Simulation summary

HSE06 predicts that ordered Cd$_{0.6}$Zn$_{0.4}$Te (R3m) (uniaxial strain ε = +1.5% along [11$\bar{2}$0]) (remark: without LO-TO splitting) has a highest phonon wavenumber at q = 0 (without LO–TO splitting) of 185 cm-1.